[ωB97X-D3(BJ)] the transition state of the gas-phase protolysis MoH2Cp2 + N2H4 → MoH2(NH2NH)Cp + CpH, singlet path: forming H–C bond length = 1.35 Å, Mayer bond order of the developing hydrogen–carbon bond = 0.54
[ωB97X-D3(BJ)] transition state of the gas-phase reaction Hf(CH3)2Cp2 + Si(OH)2(OSiH3)2 → Hf(OSi(OH)(OSiH3)2)(CH3)Cp2 + CH4, singlet path; second reactant: a molecular model of a geminal silanol; surface modeled: silica: forming H–C bond length = 1.55 Å, Mayer bond order of the developing hydrogen–carbon bond = 0.31